First-principles data

[r2SCAN] amorphous In-Ga-O with In:Ga = 1:2, O atom (bonded to 1 In and 2 Ga; 1.80 Å from the defect) at interstitial H (charge +1; as a hydroxyl; nearest metals Ga at 2.4 Å, Ga at 2.5 Å, In at 2.5 Å, Ga at 2.6 Å and In at 2.8 Å) (remark: such values missed their lab check; a learned potential made the glass; the sign means little, as η is near 1): NQCC C_Q for ¹⁷O = 3.78 MHz, electric field gradient asymmetry parameter = 0.90
[RPBE] Nb (niobium), molybdenum substitutional (remark: the same calculation in PBEsol missed its lab check): one third of the trace of the isotropic elastic dipole tensor, Tr(P)/3 (positive if the defect expands the lattice) = -2.9 eV
[rev-vdW-DF2//r2SCAN+rVV10] CuCl2(001), reaction Cu(SCH3)2* → Cu vacancy + Cu(SCH3)2(g) at a top Cu atom (originally bonded to 4 Cl), 1.67 nm² cell (remark: not checked against measurements; a lower magnetic state may exist; its electronic state is in doubt): E_des of the etch product = 3.44 eV
[r2SCAN on HSE06 geometries] monoclinic zirconia in P21/c, substitutional cobalt impurity at the zirconium site, charge -1, spin 2, about C1 symmetry, nucleus: O with 1 Co at 2.11 Å and 3 Zr at 2.15 to 2.27 Å, 2.11 Å from the atom with the most spin (remark: in a test radical the isotropic part was over 25% off the all-electron value): Fermi contact hyperfine coupling a_iso of ¹⁷O = -12.6 MHz, ¹⁷O dipolar hyperfine coupling T (A∥ = a_iso + 2T) = -4.01 MHz